DFT results

| Formula | Symmetry | Case | Method | Remark | Change in the rigid work of separation per Pt atom (from the pure crystal's) [eV] | Peak traction (in rigid separation) [GPa] | Relative change in the peak traction (from the pure crystal's) [%] |
|---|---|---|---|---|---|---|---|
| Ir | Fm3̄m | decohesion at a (111) layer of platinum atoms substituting for iridium, Pt areal density 3.91 nm⁻², i.e. 1 per 4 in-plane primitive cells, uncharged cell, interlayer spacing 2.22 Å at the cut | DFT (r2SCAN) | not checked against measurements | -0.55 | 39.3 | -7.4 |